DFT results

clean GaAs(110) surface, recoil ejection of Ga from the surface, θ = 25° from the outward normal, φ random over open azimuths, Ga with 3 Ga-As surface bonds sitting 0.66 Å beneath the highest atom, E$_{R}$ = 6.752 eV, 1.35 nm² cell, T = 0 K, one trajectory | r2SCAN molecular dynamics | force pulling the Ga back (at 13.66 fs) 2.23 eV/Å | force pulling the Ga back (at 27.91 fs) 2.28 eV/Å | force pulling the Ga back (at 44.15 fs) 0.99 eV/Å | force pulling the Ga back (at 61.7 fs) 0.74 eV/Å | force pulling the Ga back (at 80.5 fs) 0.91 eV/Å | force pulling the Ga back (at 104.86 fs) 0.87 eV/Å